First-principles data

| formula | space group | functional | result |
|---|---|---|---|
| orthorhombic strontium nickel iridium germanide (Sr2NiIrGe2) | Ibam | r2SCAN+rVV10 | shortest Ni–Ge distance 2.38 Å; shortest Ir–Ge distance 2.45 Å; shortest Sr–Ge distance 3.10 Å |
| tetragonal magnesium gold arsenide (MgAu5As) | P4/mmm | DFT-r2SCAN | size of the As NMR quadrupolar coupling CQ 78.6 MHz; maximum arsenic nuclear quadrupole resonance (NQR) frequency 39.3 MHz |
| hexagonal intermetallic Mg3Ru2CuSn3 | P-62m | DFT-r2SCAN | size of the Ru NMR quadrupolar coupling CQ 75.9 MHz; maximum ruthenium nuclear quadrupole resonance (NQR) frequency 22.8 MHz; Vzz(Cu) 3.09 ×10²¹ V/m²; EFG asymmetry parameter η at the Cu site 0.00; size of the Cu NMR quadrupolar coupling CQ 16.4 MHz; maximum copper nuclear quadrupole resonance (NQR) frequency 8.21 MHz |
| tetragonal cesium rhodium fluoride (Cs3RhF7) | P4/mbm | DFT-r2SCAN | VB1–VB2 splitting in the spin channel of the VBM 0.00 eV; E_VBM − E_VBM(opposite spin) 0.25 eV |
| orthorhombic sodium manganese oxide (Na4Mn2O5) | Fddd | r2SCAN+U | VB1–VB2 splitting in the spin channel of the VBM 0.00 eV |
| tetragonal intermetallic Ba2SrCaPd | P4/mmm | DFT-r2SCAN | spectral width of the hyperbolic regime 0.00 eV; average imaginary part of the interband relative permittivity (800–2500 nm) 25 |
| orthorhombic In2(O2)F6 | Fmmm | r2SCAN+rVV10 | distance to the convex hull 91 meV per atom; E_coh 3.83 eV per atom; calculated density 3.70 g/cm^3 |
| hexagonal Sr7Br2Cl12 | P-6 | r2SCAN+rVV10 | electron DOS mass mde 0.51 mₑ; CB effective density of states at 300 K 9.1e+18 per cm³; CB1–CB2 separation 0.26 eV; valence-band hole effective mass 7.4 mₑ; hole density-of-states effective mass 8.5 mₑ; valence-band effective DOS at 300 K 6.2e+20 per cm³ |
| K2TlGaI4 | P2/m | r2SCAN+rVV10 | average Bader volume of K 22.7 Å3; average Bader volume of Tl 33.3 Å3; average Bader volume of Ga 26.7 Å3; average Bader volume of I 55.6 Å3 |
| CdCON2H4Cl2 | P-1 | r2SCAN+rVV10 | N 2p orbital occupancy per atom 4.2; N 2p-band center vs. VBM (occupied states) -4.56 eV; H 1s orbital occupancy per atom 0.5; H 1s-band center vs. VBM (occupied states) -7.05 eV; Cl 3p orbital occupancy per atom 5.7; Cl 3p-band center vs. VBM (occupied states) -1.74 eV |
| Fr2RbScBr6 | Fm-3m | r2SCAN+rVV10 shifted to the HSE06 gap | static refractive index n(0) 1.74; high-frequency relative permittivity 3.03; refractive index at a wavelength of 589 nm 1.78; Abbe number (νd) 29; absorption threshold for vertical transitions at α = 1 μm⁻¹ 4.98 eV; calculated absorption onset energy minus bandgap 0.23 eV |
| Zr4NbZn3 | P4/mmm | DFT-r2SCAN | Bader partial charge averaged over Zr sites 0.99 e; Bader partial charge averaged over Nb sites -0.75 e; Bader partial charge averaged over Zn sites -1.07 e |
| tetragonal intermetallic Y6MgIn | P4/mmm | DFT-r2SCAN | stiffness matrix element C11 66.6 GPa; stiffness matrix element C12 33.8 GPa; stiffness matrix element C13 29.5 GPa; stiffness matrix element C33 69.8 GPa; stiffness matrix element C44 30.0 GPa; stiffness matrix element C66 32.3 GPa |
| rhombohedral intermetallic Pd2Bi3 | R-3c | r2SCAN+rVV10 | Pd 4d partial density of states at the Fermi level per eV per Pd atom 0.25; Bi 6s partial density of states at the Fermi level per eV per Bi atom 0.058; Bi 6p partial density of states at the Fermi level per eV per Bi atom 0.56 |
| orthorhombic Li2AgSiF8 | Cmmm | DFT-r2SCAN | hole effective mass along the b axis 1.1 mₑ; hole mass parallel to the c-axis 29 mₑ |
| tetragonal zirconium palladium bismuth antimonide (Zr3Pd4Bi2Sb2) | I-42m | r2SCAN shifted to the HSE06 gap | static refractive index n(0) 4.22; high-frequency relative permittivity 17.8; refractive index at a wavelength of 589 nm 5.13; optical birefringence (λ → ∞) 0.036; optical anisotropy Δn (589 nm) 0.555; absorption threshold for vertical transitions at α = 1 μm⁻¹ 1.42 eV |